Q: What does rev-vdW-DF2 give for an ordered monolayer of the aminosilane C15H35NSi (O-H* + R-SiMe2(NMe2) → O-SiMe2R* + HNMe2, R = undecyl) on hydroxylated α-Al2O3(0001), with 15.3 bridging OH per nm² (2.56 molecules per nm², 2 per cell)?
A: The number of gauche bonds in the tails is 0 per cell, the mean number of bonds to the surface is 1 per molecule and the mean bond length from the molecule's Si to the surface's O is 1.67 Å.